a free-standing (100) film of 8 cation layers cut from tetragonal (P42/nmc) HfO2, indexed on a 3.6 × 3.6 × 5.2 Å cell, with 1 × (O replaced by 2 F) on each face per 37 Å² cell by one-shot HSE06 on r2SCAN+rVV10 orbitals and geometries (remark: not checked against measurements; it may have no barrier to the lower form; only metastable; the k-mesh can miss a band edge) => electron affinity (EA) from the bulk conduction band minimum, higher-vacuum-level face 3.64 eV, electron affinity from the bulk CBM at the surface with the lower vacuum level 3.01 eV
a free-standing (101) film of 8 cation layers cut from tetragonal (P42/nmc) Hf0.5Zr0.5O2, indexed on a 3.6 × 3.6 × 5.2 Å cell, Hf and Zr in alternate planes, in-plane lattice relaxed, with areas as cut, bare by r2SCAN+rVV10 (remark: not checked against measurements; the k-mesh can miss a band edge) => electron affinity (EA) from the bulk conduction band minimum, higher-vacuum-level face 3.02 eV, electron affinity from the bulk CBM at the surface with the lower vacuum level 2.76 eV